| formula | symmetry | case | theory | remark | isotropic ⁶⁹Ga hyperfine coupling a [MHz] | axial ⁶⁹Ga hyperfine coupling b (A∥ = a + 2b) [MHz] |
|---|---|---|---|---|---|---|
| wurtzite gallium mononitride | - | complex formed by silicon on the gallium site and the nitrogen self-interstitial, charge +1, spin 1/2, about Cs symmetry, nucleus: Ga with 4 N at 1.90 to 1.92 Å, 1.9 Å from the atom with the most spin, mean of 2 alike | DD-PBE0 on HSE06 geometries | the isotropic part lacks core polarization | -76.1 | -1.67 |
| beta-gallium sesquioxide | C2/m, No. 12 | beryllium on the gallium site, charge 0, spin 1/2, on the Ga site with 4 O at a mean 1.84 Å, about Cs symmetry, nucleus: Ga with 4 O at 1.83 to 1.88 Å, 4.38 Å from the atom with the most spin | r²SCAN on HSE06 geometries | the isotropic part lacks core polarization; in a test radical the isotropic part was over 25% off the all-electron value | -3.36 | 0.20 |